Simulation summary

Crystal, Space group, Method, Electronic DOS at the Fermi energy [per eV per atom]
Sc4Rh2Pt, R-3m, r²SCAN, 0.51